First-principles data

2H-TaTe2 [P63/mmc] by DFT (r2SCAN) -> ratio of the two largest principal plasma energies (smaller/larger) 1, total solar absorptance of a smooth, flat surface 66 %, luminous transmittance in daylight (10 nm film) 44 %, −ε′/ε″ (633 nm) 0.00, reflectance (633 nm) 34 %, reflectance difference between polarizations at 633 nm 7 points
C3 Sn1 Ti4 [P6<sub>3</sub>/mmc, #194] by the Boltzmann equation for a metal (r2SCAN, scaled by Ziman's formula, with PBEsol's spin-orbit correction) -> ρ<sub>ph</sub>(77 K) from Ziman's formula (r2SCAN, with any SOC correction) 1.45 μΩ cm
SrSn3O4 [P-62c] by DFT (r2SCAN) -> V/N 18.2 Å3/atom
La2 S5 Sb1 [Pbam, #55], (101)-oriented surface by DFT (r2SCAN) -> E<sub>surf</sub> 0.57 J m-2
Bi2 Co1 Fe1 O6 [P4mm, #99] by hybrid DFT (HSE06) -> computed direct band gap 3.12 eV
Ag1 Hf2 [I4/mmm, #139], (001)-oriented surface by DFT (r2SCAN) -> E<sub>surf</sub> 1.46 J m-2
SrZn2O3 [Immm] by HSE06 with spin-orbit coupling where it matters, over all directions -> CBM effective mass 0.32 m_e
Sb2 Tb3 Te1 [C2/c, #15], (131)-oriented surface by r2SCAN+rVV10 -> E<sub>surf</sub> 0.70 J m-2